Calculated properties

## MgSn5O6 [Cm], at 9 GPa
r2SCAN+D3(BJ) results
cell length a: 9.977 Å
unit-cell parameter b: 5.236 Å
c: 6.775 Å
calculated density: 6.769 g/cm^3
nearest-neighbor distance averaged over all atoms: 2.080 Å
shortest O–neighbor distance in the first coordination shell: 1.974 Å

## Ti3Hf2C2N3 [Imm2], +1% biaxial strain in the (001) plane
DFT-PBEsol results
density of states within about 0.2 eV of the Fermi energy: 0.343 states/eV per atom